DFT results

With DFT-PBEsol, we obtain for the (100) surface of Co2PtNi8 in C2/m (6.1 Å film) a workfunction of 4.6 eV.
With PBEsol+D3(BJ), we obtain for neutral Na_Ag (site 2 of 2) in NaAg2SbBr6 in R3 (30-atom cell) a calculated largest energy gap near the Fermi level of 2.257 eV and a calculated E_LUMO − E_HOMO of 2.257 eV.
With DFT-PBEsol, we obtain for a (10-10) slab of Pd-Au-Cu-In compound PdAu3Cu2In3 in P-62m (13.2 Å film) (remark: doubtful) an average DOS within approximately ±0.2 eV of the Fermi level of 0.342 states/eV per atom.
Calculations on neutral V_Sn (site 1 of 3) in Sn5TeSe5 in P-1 (33-atom cell) with DFT-r2SCAN yield an average DOS within approximately ±0.4 eV of the Fermi level of 0.413 states/eV per atom.
Calculations on strontium cobalt platinum oxide (Sr2CoPtO6) in I4/m with DFT-PBEsol yield a polycrystalline transverse sound velocity of 2.620 km s⁻¹ and a Debye temperature Θ_D from the average sound velocity of 386.0 K.
Calculations on a (100) slab of Zr-Pd-Au compound ZrPd2Au in I4/mmm (8.1 Å film) with r²SCAN+SOC yield a workfunction of 4.3 eV.
Calculations on a neutral Ga vacancy (site 1 of 2) in Ga2Al3BAs6 in Pm (24-atom cell) with DFT-HSE06 yield a calculated E_LUMO − E_HOMO of 0.000 eV.
Calculations on Co_Nb in layered LiNbO2 (25% Co) with r²SCAN+rVV10 (remark: doubtful: the moment doesn't fit the electron count, so bands are partly filled on this k-mesh) yield a calculated largest energy gap near the Fermi level of 0.441 eV and a calculated E_LUMO − E_HOMO of 0.000 eV.
With DFT-HSE06, we obtain for scandium zinc silicide (Sc6Zn5Si) in Cmmm a V/N of 19 Å³ per atom.
Calculations on a (10-10) slab of scandium zirconium nitride (ScZr2N3) in P-3m1 (5.5 Å film) with SevenNet-0 (machine-learned potential) yield a specific surface energy of 2.4 J/m².
With LAK, we obtain for Cl substituting for Se (site 2 of 2) in Pb8S3Se4Te in P4/mmm (1 in 8) (remark: doubtful) a net μ_spin per cell of 0.065 Bohr magnetons and a largest single-site spin moment (m_max) of 0.016 Bohr magnetons.
With WC, we obtain for the Ru-Be-Sn compound Ru4BeSn7 in Cm (close pair) (remark: doubtful: it includes the strain energy of another functional's geometry) an E_int of the pair (< 0 for attraction) of -0.294 eV.